We ran PET-MAD-S 1.6 (machine-learned potential) on half-Heusler PtTiGe (space group F-43m, no. 216) (+0.5% biaxial strain in the (111) plane) and found that its strain energy is 0.849 meV atom⁻¹ and its average of the two in-plane principal stresses (tension taken as positive) is 1.488 GPa.
When cubic manganese hexafluorozirconate (space group Fm-3m, no. 225) is calculated with HSE, the largest single-site spin moment (m_max) is 4.312 μ_B.
In experiments on InP (F-43m), the band gap is 1.29 eV (zinc-blende). We ran HSE on indium phosphide and found that its theoretical minimum direct band gap is 1.212 eV.
We ran r²SCAN+D3(BJ) on SnMgO2 (space group P4mm) (at 6 GPa) and found that its length of lattice vector a is 3.757 Å, its c-axis length is 4.142 Å, its calculated density is 4.971 g/cc, its average nearest-neighbor distance ⟨dNN⟩ is 2.017 Å, its minimum first-shell distance around Mg is 1.971 Å and its distance from magnesium to the furthest atom in its first coordination sphere is 1.971 Å.
When MoTiS2Te2 (space group P-6m2, no. 187) (+1.5% biaxial strain in the (0001) plane) is calculated with r²SCAN+rVV10, the theoretical bandgap is 0.0 eV.
When SrPbTi2S6 (space group P4/mmm) (at 3 GPa) is calculated with GGA-PBEsol, the volume is 20 Å³ per atom.
When V3Se4 (space group C2/m) (spins ferromagnetic) is calculated with GGA-PBEsol, the formation energy is -0.8 eV/atom.
We ran GGA-PBE on ZrHfSc4Si2O14 (space group Cm, no. 8) and found that its electron effective mass is 2.30 mₑ.